First-principles data

We ran r2SCAN+rVV10 on Zr₂S₃Te (space group P3m1) and found that its ΔHf is -1.7 eV atom⁻¹.

We ran r2SCAN on AuPbAs (space group R3m) and found that its ΔHf is 0.1 eV atom⁻¹.

When AlBN2 (space group Pmn21) (-0.5% biaxial strain in the (001) plane) is calculated with PET-MAD-S 1.6+D3(BJ) (machine-learned potential), the elastic strain energy is 0.747 meV atom⁻¹ and the half-trace of the in-plane stress tensor (compression negative) is -3.051 GPa.

When Cs₃SO₄F (space group P-43m) is calculated with MS2, the electron band mass is 0.47 m0.

We ran PET-OMat-S (machine-learned potential) on Nb5Ru (space group P4/mmm) (+1.6% uniaxial strain along [100]) and found that its elastic strain energy is 2.306 meV atom⁻¹ and its stress along the uniaxial loading direction (positive for tension) is 2.617 GPa.

When Sr₃TiAl₂O₉ (space group P-3m1) (-1% (0001) biaxial strain) is calculated with r2SCAN (remark: without LO-TO splitting), the top zone-centre optical mode is 777 cm⁻¹.

We ran HSE06 on Hf₂Ge (space group I4/mcm) (remark: without LO-TO splitting) and found that its top zone-centre optical mode is 253 cm⁻¹.

When Au₂AlBSe₄ (space group I-4) is calculated with r2SCAN+D4 (remark: doubtful), the average electronic part of the relative permittivity is 9.679 and the static refractive index n(0) averaged over directions is 3.111.

When W5Ag (space group Cmmm) (-2% biaxial strain in the (001) plane) is calculated with r2SCAN, the lowest zone-centre optic mode frequency (negative when imaginary) is 65.92 cm⁻¹.

We ran PET-OMAD-S (machine-learned potential) on Ga2S2Te (space group I41md) and found that its isotropic shear modulus μ (Hill approximation) is 20.00 GPa, its VRH Young's modulus is 48.47 GPa, its second-order elastic constant C11 is 66.47 GPa, its second-order elastic constant C12 is 3.91 GPa, its second-order elastic constant C13 is 16.28 GPa and its second-order elastic constant C33 is 46.99 GPa.

When Sr2GeSiN4 (space group I-4) is calculated with PBEsol, the harmonic average of the effective mass of holes over crystal directions is 1.289 m0, the isotropic shear modulus μ (Hill approximation) is 65.89 GPa, the VRH Young's modulus is 168.5 GPa, the second-order elastic constant C11 is 288.1 GPa and the second-order elastic constant C12 is 74.81 GPa.

We ran PBEsol on ZrNbCGe (space group P-3m1) and found that its ρ(300 K) is 24 μΩ·cm.